compound	symmetry	functional	remark	CBM effective mass [m_e]
lead zinc telluride (Pb$_{3}$Zn$_{2}$Te$_{5}$)	I-4m2	r2SCAN+rVV10	-	1.13
Na2GaAlO4	I-4	r2SCAN	-	0.40
Ga2BAlN3P	Pm	r2SCAN	-	0.25
Ga$_{3}$AlBAs$_{5}$	R3m	HISS+SOC	-	0.15
LiPbAs	P4/nmm	mBEEF	doubtful: the gap is so narrow that the bands may be inverted	0.14
lithium barium aluminum antimonide (LiBaAlSb$_{2}$)	I-4m2	MGGAC	-	0.38
GaAl$_{5}$Sb$_{5}$As	Cm	HSE06	-	0.20
magnesium beryllium zinc selenide (Mg$_{2}$BeZnSe$_{4}$)	I-42m	HISS+SOC	-	0.21
copper titanium bromide (Cu$_{2}$TiBr$_{6}$)	R-3	r2SCAN+rVV10	doubtful	2.02
Pb$_{2}$ZnSeS$_{2}$	C2/c	HSE06	-	0.29
calcium tungsten oxide (Ca$_{3}$W$_{2}$O$_{9}$)	R-3m	r2SCAN	-	0.68
Sr2CaMgO4	Cmmm	PBEsol	-	0.34